Simulation summary

Compound	Functional	Remark	Result
gas-phase ligand exchange SnCl2 + Al(N(CH3)2)3 → Sn(N(CH3)2)Cl + Al(N(CH3)2)2Cl	PW6B95-D3(BJ)//ωB97X-D3(BJ)	not checked against measurements	reaction enthalpy ΔHr (298 K) -6.6 kJ mol⁻¹
gas-phase reaction Zn(C2H5)2 → Zn(C2H5) + C2H5	CCSD(T)//PBE0-D3(BJ)	not checked against measurements	heat of reaction, ΔH, at 298 K 290.4 kJ mol⁻¹